According to DFT-r2SCAN, MgCd2Zn3S6 [P3m1, trigonal] has a calculated smallest direct gap of 2.058 eV.

According to vdW-DF2, Mg3Hf2TiIr3Ga3 [Imm2] (+3.6% biaxial strain in the (001) plane, other dimensions held) has an energy relative to the unstrained cell of 29.52 meV/atom and a mean in-plane stress, positive in tension of 7.115 GPa.

According to DFT-PBEsol, ScGa4AlSb6 [P3m1, trigonal] has an energy of formation of -0.15 eV/atom.

At the DFT-PBEsol level, TaRu3Ge2 [P4/mmm] (-1.6% uniaxial strain along [001]) shows a calculated band gap of 0.00 eV.

According to DFT-HSE06, CdZnTe2 [Pmm2, orthorhombic] has a lowest optical phonon at the zone centre (negative if imaginary) of 29.50 cm⁻¹.

At the B3PW91 level, SrInSnH [P3m1] shows a calculated band gap of 1.23 eV.

At the r²SCAN-L level, IrRhZnSi [F-43m, cubic] shows an energy of formation of -0.47 eV/atom.

According to SevenNet-l3i5 (machine-learned potential), 10H-silicon carbide [P3m1, trigonal] (+0.5% uniaxial strain along [0001]) has an energy relative to the unstrained cell of 0.347 meV/atom and a uniaxial stress, positive in tension of 2.097 GPa.

At the G0W0+BSE level, scandium tantalate (ScTaO4) [I41md, tetragonal] (on the lattice of IrTaO4) shows a refractive index at 589 nm with excitons of 2.234.

At the WC level, CsZnP [P63/mmc] shows an energy of formation of -0.42 eV/atom.

According to DFT-r2SCAN, CsK2Cu3As2 [R-3m] (at 4 GPa) has a lowest optical phonon at the zone centre (negative if imaginary) of 68.66 cm⁻¹.

At the r²SCAN+rVV10 level, Zr8Ni3Ge [P422] shows a volume of 18.6 Å³/atom.